Calculated properties

Task: estimate the r2SCAN+rVV10 result for bis(diethylamino)silane adsorbed on W(110) (clean surface) (1.13 nm² supercell) (remark: crowded by its periodic images).
Answer: shortest distance from the molecule's Si to the surface's W 2.54 Å, shortest distance from the molecule's H to the surface's W 1.81 Å, shortest distance from the molecule's N to the surface's W 2.34 Å, elongation of the molecule's most stretched Si-H bond on adsorption 14 % and net Bader charge of the adsorbed molecule -0.63 e